Calculated properties

- SiO2 etching by aqueous HF2⁻ plus NH4⁺ (cluster Si(OH)F2-OSi(OH)3, Si-O bond broken), 3 additional explicit water molecules, 1 M preassociated etchant, associative pathway: PBE0-D3(BJ)/SMD//B3LYP-D4 (remark: this method missed its lab check; the change with temperature is unreliable) common logarithm of the transition-state theory (TST) rate per bond per second with 1 molar pre-associated etchant at 80 °C 5.8
- the aqueous cleavage of the Sn-O bond of Sn(OH)3-OZn(OH)(H2O)2 (a cluster model of an oxide of In, Ga, Zn or Sn, such as IGZO or ITO) by HF, 3 further explicit waters, etchant at 1 mol/L, a path on which the metal first binds the new group: LC-ωPBE-D3(BJ)/SMD//B3LYP-D4 (remark: this method missed its lab check; the change with temperature is unreliable; the metal has fewer neighbors than in many solids, so may react far more easily than its film; the metal may hold too few waters; ωB97M-V's barriers on metals are below measured ones; forms with a further bridge, which can be much lower, were left out) log₁₀(k_TST/s⁻¹) per bond (80 °C, [etchant] = 1 M) 4.5
- the aqueous cleavage of the Si-N bond of Si(NH2)2F-NH2 (a cluster model of silicon nitride) by HF with H3O⁺, 3 further explicit waters, etchant at 1 mol/L, its parts already together, associative path: ωB97M-V/C-PCM//B3LYP-D4 (remark: this method missed its lab check; the change with temperature is unreliable; a lower path may exist; ωB97M-V's Si-N barriers are far below those from measured etch rates) common logarithm of the transition-state theory (TST) rate per bond per second with 1 molar pre-associated etchant at 80 °C 5.2
- the aqueous cleavage of the Hf-O bond of Hf(OH)3-OHf(OH)3 (a cluster model of HfO2) by HO2⁻ (keeping its O-O bond), 3 further explicit waters, etchant at 1 mol/L, a path on which the metal first binds the new group: PBE0-D3(BJ)/SMD//B3LYP-D4 (remark: this method missed its lab check; the change with temperature is unreliable; the metal has fewer neighbors than in many solids, so may react far more easily than its film; the metal may hold too few waters; ωB97M-V's barriers on metals are below measured ones; forms with a further bridge, which can be much lower, were left out) log₁₀(k_TST/s⁻¹) per bond (80 °C, [etchant] = 1 M) 4.6
- the aqueous cleavage of the Si-N bond of SiH2(NH2)-NHSiH3 (a cluster model of hydrogen-rich nitride or polysilazane) by HF2⁻, 3 further explicit waters, etchant at 1 mol/L, associative path: DLPNO-CCSD(T)/CBS//B3LYP-D4 plus ωB97M-V/SMD solvation (remark: this method missed its lab check; the change with temperature is unreliable; probably overstates the barrier, as another protonated group would leave first; ωB97M-V's Si-N barriers are far below those from measured etch rates) log₁₀(k_TST/s⁻¹) per bond (80 °C, [etchant] = 1 M) 5.0
- the aqueous cleavage of the Ge-Si bond of Ge(GeH3)2(OH)-SiH3 (a cluster model of SiGe) by water, 3 further explicit waters, in pure water, direct path with no adduct: LC-ωPBE-D3(BJ)/SMD//B3LYP-D4 (remark: this method missed its lab check; the change with temperature is unreliable; ωB97M-V's barriers for Ge and SiGe are far above those from measured etch rates) log10 of the pseudo-first-order Eyring rate constant per bond in s⁻¹ at 80 °C in pure water -14.7, log10 of the pseudo-first-order Eyring rate constant per bond in s⁻¹ at 160 °C in pure water -11.1
- the aqueous oxidation of the Si-Si bond of SiF2-Si on an edge of a ten-atom cage cut from silicon and capped with H, as on a (100) face (a cluster model of silicon) by HO2⁻, 3 further explicit waters, etchant at 1 mol/L, multistep oxidation: ωB97M-V/C-PCM//B3LYP-D4 (remark: this method missed its lab check; the change with temperature is unreliable; rough, as its top isn't a saddle) log₁₀(k_TST/s⁻¹) per bond (80 °C, [etchant] = 1 M) 7.2
- acidic hydrolysis of Si(SiH3)3–F (a cluster model for Si after halogen-based etching) at its Si–F bond by H3O⁺ in water, 1 further explicit water, etchant at 1 mol/L, direct path with no adduct: r2SCAN-D4/SMD//B3LYP-D4 (remark: this method missed its lab check; the change with temperature is unreliable; rough, as its top isn't a saddle; with so few waters the separated reactants lie too high, so the etchant seems too reactive) log₁₀(k_TST/s⁻¹) per bond (80 °C, [etchant] = 1 M) -5.2, log₁₀(k_TST/s⁻¹) per bond (160 °C, [etchant] = 1 M) -3.2